Simulation summary

1. Ga2GeSe2 [P3m1]: r2SCAN+rVV10 shear modulus 22 GPa, elastic modulus 54 GPa
2. TiCoGa [P6̄2m]: r2SCAN meta-GGA shear modulus 76 GPa, elastic modulus 196 GPa